Calculated properties

Crystal & Space group & Theory & Result \\
\hline
RbLiSeCl$_6$ & P312 & r2SCAN+rVV10 & Rb 4p electron count per atom (filled states) 6.0; centre of gravity of the occupied Rb 4p states with respect to the top of the valence band -8.62 eV; Se 4p electron count per atom (filled states) 2.9; Cl 3p electron count per atom (filled states) 5.4; centre of gravity of the occupied Cl 3p states with respect to the top of the valence band -1.31 eV \\
Tl2ZnBr4 & P21/m & r2SCAN+rVV10 & Tl 6s electron count per atom (filled states) 2.0; centre of gravity of the occupied Tl 6s states with respect to the top of the valence band -3.35 eV; Tl 6p electron count per atom (filled states) 0.8; Zn 3d electron count per atom (filled states) 10; centre of gravity of the occupied Zn 3d states with respect to the top of the valence band -5.70 eV; Br 4p electron count per atom (filled states) 5.5 \\
RbTl(CO$_3$)$_2$ & C2/c & DFT (r2SCAN) & C 2p electron count per atom (filled states) 1.4; centre of gravity of the occupied C 2p states with respect to the top of the valence band -5.84 eV; O 2p electron count per atom (filled states) 4.8; centre of gravity of the occupied O 2p states with respect to the top of the valence band -3.17 eV \\
TiFeRhPt & I$\bar{4}$m2 & DFT (r2SCAN) & Pt 5d electron count per atom (filled states) 8.9; centroid of the occupied Pt 5d PDOS (E$_F$ = 0) -4.01 eV \\
K$_2$AgRhBr$_6$ & P$\bar{3}$m1 & r2SCAN+rVV10 & Br 4p electron count per atom (filled states) 5.5; centre of gravity of the occupied Br 4p states with respect to the top of the valence band -2.55 eV \\
Ba$_3$P$_4$O$_{13}$ & P1 & DFT (r2SCAN) & Ba 5p electron count per atom (filled states) 5.9; centre of gravity of the occupied Ba 5p states with respect to the top of the valence band -9.93 eV; P 3p electron count per atom (filled states) 1.1; centre of gravity of the occupied P 3p states with respect to the top of the valence band -5.24 eV; O 2p electron count per atom (filled states) 5.1; centre of gravity of the occupied O 2p states with respect to the top of the valence band -2.58 eV \\
Li2SrTa2O7 & Cmcm & DFT (r2SCAN) & Ta 5d electron count per atom (filled states) 2.4; centre of gravity of the occupied Ta 5d states with respect to the top of the valence band -3.68 eV; O 2p electron count per atom (filled states) 5.0; centre of gravity of the occupied O 2p states with respect to the top of the valence band -2.18 eV \\
C12H14Cl2O5S & P-1 & r2SCAN+rVV10 & S 3p electron count per atom (filled states) 2.7; centre of gravity of the occupied S 3p states with respect to the top of the valence band -4.90 eV; Cl 3p electron count per atom (filled states) 5.1; centre of gravity of the occupied Cl 3p states with respect to the top of the valence band -3.21 eV \\
O1-NiO$_2$ & - & r2SCAN+U+rVV10 & Ni 3d electron count per atom (filled states) 7.9; centre of gravity of the occupied Ni 3d states with respect to the top of the valence band -3.60 eV; O 2p electron count per atom (filled states) 4.7; centre of gravity of the occupied O 2p states with respect to the top of the valence band -3.03 eV \\
CaLaPt$_2$Si$_2$ & P$\bar{3}$m1 & DFT (r2SCAN) & Si 3p electron count per atom (filled states) 3.1; centroid of the occupied Si 3p PDOS (E$_F$ = 0) -2.95 eV \\
CsSrTiI6 & P1 & r2SCAN+U+rVV10 & Cs 5p electron count per atom (filled states) 6.0; centre of gravity of the occupied Cs 5p states with respect to the top of the valence band -7.59 eV; Ti 3d electron count per atom (filled states) 2.5; centre of gravity of the occupied Ti 3d states with respect to the top of the valence band -1.65 eV; I 5p electron count per atom (filled states) 5.5; centre of gravity of the occupied I 5p states with respect to the top of the valence band -1.74 eV \\
CsRb$_2$AgS$_2$ & Pnnm & r2SCAN+rVV10 & S 3p electron count per atom (filled states) 5.3; centre of gravity of the occupied S 3p states with respect to the top of the valence band -0.86 eV \\
(H$_3$O)Na$_3$(UO$_2$)$_2$(SeO$_3$)$_4$·H$_2$O & P$\bar{1}$ & r2SCAN+rVV10 & Se 4p electron count per atom (filled states) 2.1; centre of gravity of the occupied Se 4p states with respect to the top of the valence band -4.53 eV; O 2p electron count per atom (filled states) 4.8; centre of gravity of the occupied O 2p states with respect to the top of the valence band -2.58 eV \\
Ni$_3$InSn$_5$ & C2/m & DFT (r2SCAN) & Ni 3d electron count per atom (filled states) 8.9; centroid of the occupied Ni 3d PDOS (E$_F$ = 0) -2.48 eV; In 5s electron count per atom (filled states) 1.4; centroid of the occupied In 5s PDOS (E$_F$ = 0) -5.21 eV; In 5p electron count per atom (filled states) 1.9; centroid of the occupied In 5p PDOS (E$_F$ = 0) -3.49 eV \\
As$_2$Te$_2$S & P$\bar{1}$ & r2SCAN+rVV10 & Te 5p electron count per atom (filled states) 4.1; centre of gravity of the occupied Te 5p states with respect to the top of the valence band -2.38 eV; S 3p electron count per atom (filled states) 4.4; centre of gravity of the occupied S 3p states with respect to the top of the valence band -3.27 eV \\
CsAlP$_2$Se$_2$S$_5$ & C2 & r2SCAN+rVV10 & Cs 5p electron count per atom (filled states) 6.0; centre of gravity of the occupied Cs 5p states with respect to the top of the valence band -7.37 eV; Al 3p electron count per atom (filled states) 1.7; P 3p electron count per atom (filled states) 2.8; Se 4p electron count per atom (filled states) 4.5; centre of gravity of the occupied Se 4p states with respect to the top of the valence band -1.78 eV \\
NaBiCu$_2$O$_4$ & P4/nmm & r2SCAN+U & Bi 6s electron count per atom (filled states) 1.6; centre of gravity of the occupied Bi 6s states with respect to the top of the valence band -8.70 eV; Bi 6p electron count per atom (filled states) 1.6; centre of gravity of the occupied Bi 6p states with respect to the top of the valence band -3.42 eV; Cu 3d electron count per atom (filled states) 9.2; centre of gravity of the occupied Cu 3d states with respect to the top of the valence band -3.91 eV \\
SrCoP2O7 & P21/c & r2SCAN+U & Co 3d electron count per atom (filled states) 7.2; centre of gravity of the occupied Co 3d states with respect to the top of the valence band -2.37 eV; P 3p electron count per atom (filled states) 1.1; centre of gravity of the occupied P 3p states with respect to the top of the valence band -5.75 eV; O 2p electron count per atom (filled states) 5.1; centre of gravity of the occupied O 2p states with respect to the top of the valence band -3.37 eV \\
LaPd$_7$Bi$_2$ & I4/mmm & DFT (r2SCAN) & La 5d electron count per atom (filled states) 2.2; centroid of the occupied La 5d PDOS (E$_F$ = 0) -3.19 eV; La 4f electron count per atom (filled states) 0.3; centroid of the occupied La 4f PDOS (E$_F$ = 0) -2.78 eV; Pd 4d electron count per atom (filled states) 9.3; centroid of the occupied Pd 4d PDOS (E$_F$ = 0) -2.98 eV \\
V$_3$Fe$_2$Ga$_2$ & R$\bar{3}$m & DFT (r2SCAN) & Ga 4p electron count per atom (filled states) 2.7; centroid of the occupied Ga 4p PDOS (E$_F$ = 0) -3.64 eV \\
C$_{11}$H$_9$NO$_2$Se & P$\bar{1}$ & r2SCAN+rVV10 & N 2p electron count per atom (filled states) 3.6; centre of gravity of the occupied N 2p states with respect to the top of the valence band -3.27 eV; Se 4p electron count per atom (filled states) 2.0; centre of gravity of the occupied Se 4p states with respect to the top of the valence band -5.43 eV \\
Hf$_4$RhGa & I422 & DFT (r2SCAN) & Ga 4p electron count per atom (filled states) 2.6; centroid of the occupied Ga 4p PDOS (E$_F$ = 0) -2.76 eV \\
C$_{14}$H$_{13}$NO & Pc & r2SCAN+rVV10 & N 2p electron count per atom (filled states) 4.1; centre of gravity of the occupied N 2p states with respect to the top of the valence band -6.31 eV \\
ScPd5Zn2 & I4/mmm & DFT (r2SCAN) & Sc 3d electron count per atom (filled states) 1.7; centroid of the occupied Sc 3d PDOS (E$_F$ = 0) -2.79 eV; Pd 4d electron count per atom (filled states) 9.4; centroid of the occupied Pd 4d PDOS (E$_F$ = 0) -3.06 eV; Zn 3d electron count per atom (filled states) 10; centroid of the occupied Zn 3d PDOS (E$_F$ = 0) -7.37 eV \\
Zr$_4$AgAuC$_2$ & Amm2 & DFT (r2SCAN) & Zr 4d electron count per atom (filled states) 2.9; centroid of the occupied Zr 4d PDOS (E$_F$ = 0) -2.45 eV; Ag 4d electron count per atom (filled states) 9.7; centroid of the occupied Ag 4d PDOS (E$_F$ = 0) -5.10 eV; Au 5d electron count per atom (filled states) 9.6; centroid of the occupied Au 5d PDOS (E$_F$ = 0) -4.79 eV \\
Cs$_2$HgPuCl$_6$ & Pmmn & r2SCAN+rVV10 & Cs 5p electron count per atom (filled states) 6.0; centre of gravity of the occupied Cs 5p states with respect to the top of the valence band -7.64 eV; Hg 5d electron count per atom (filled states) 10; centre of gravity of the occupied Hg 5d states with respect to the top of the valence band -4.31 eV; Pu 6d electron count per atom (filled states) 2.2; Pu 5f electron count per atom (filled states) 4.9 \\
V$_2$Pd$_5$Pt$_4$ & P2/m & DFT (r2SCAN) & V 3d electron count per atom (filled states) 3.8; centroid of the occupied V 3d PDOS (E$_F$ = 0) -2.47 eV; Pd 4d electron count per atom (filled states) 9.3; centroid of the occupied Pd 4d PDOS (E$_F$ = 0) -2.67 eV; Pt 5d electron count per atom (filled states) 8.9; centroid of the occupied Pt 5d PDOS (E$_F$ = 0) -3.69 eV \\
MgTiNiPt & F$\bar{4}$3m & DFT (r2SCAN) & Ti 3d electron count per atom (filled states) 3.0; centroid of the occupied Ti 3d PDOS (E$_F$ = 0) -2.41 eV; Ni 3d electron count per atom (filled states) 8.9; centroid of the occupied Ni 3d PDOS (E$_F$ = 0) -2.14 eV; Pt 5d electron count per atom (filled states) 9.1; centroid of the occupied Pt 5d PDOS (E$_F$ = 0) -4.23 eV \\
YNi$_4$Al$_8$ & I4/mmm & DFT (r2SCAN) & Y 4d electron count per atom (filled states) 2.5; centroid of the occupied Y 4d PDOS (E$_F$ = 0) -2.75 eV; Ni 3d electron count per atom (filled states) 8.9; centroid of the occupied Ni 3d PDOS (E$_F$ = 0) -2.39 eV; Al 3p electron count per atom (filled states) 2.3; centroid of the occupied Al 3p PDOS (E$_F$ = 0) -4.09 eV \\
spinel Y$_2$CdS$_4$ & Fd$\bar{3}$m & r2SCAN+rVV10 & Y 4d electron count per atom (filled states) 1.7; Cd 4d electron count per atom (filled states) 10; centre of gravity of the occupied Cd 4d states with respect to the top of the valence band -7.50 eV; S 3p electron count per atom (filled states) 4.9; centre of gravity of the occupied S 3p states with respect to the top of the valence band -1.67 eV \\
Y$_3$PdAu$_2$In$_3$ & P$\bar{6}$2m & DFT (r2SCAN) & In 5s electron count per atom (filled states) 1.2; centroid of the occupied In 5s PDOS (E$_F$ = 0) -5.91 eV; In 5p electron count per atom (filled states) 2.4; centroid of the occupied In 5p PDOS (E$_F$ = 0) -2.51 eV \\
Y$_4$CTe$_3$ & Cmmm & r2SCAN+rVV10 & Y 4d electron count per atom (filled states) 2.1; C 2p electron count per atom (filled states) 3.4; centroid of the occupied C 2p PDOS (E$_F$ = 0) -2.26 eV; Te 5s electron count per atom (filled states) 1.6; centroid of the occupied Te 5s PDOS (E$_F$ = 0) -12.23 eV; Te 5p electron count per atom (filled states) 4.5 \\